- Si diffusion along the coincidence interface of Rh(111) with O-terminated α-quartz SiO2(0001), 13:4 lattice match, 13.9° rotation, strains of -1.5% and -1.5% in SiO2: r2SCAN (remark: this method missed its lab check; an idealized interface) energy of substitutional Si relative to the lowest-energy Si configuration there 0.00 eV, energy of the Si_Rh–v_Rh pair above the most favourable Si configuration there 2.10 eV
- Si diffusion along the Σ5 (001) twist grain boundary in fcc Ir: r2SCAN (remark: this method missed its lab check) energy of substitutional Si relative to the lowest-energy Si configuration there 0.00 eV, energy of the Si_Ir–v_Ir pair above the most favourable Si configuration there 0.94 eV, relative energy of the Si interstitial or interstitialcy, referenced to the most stable Si state there 0.85 eV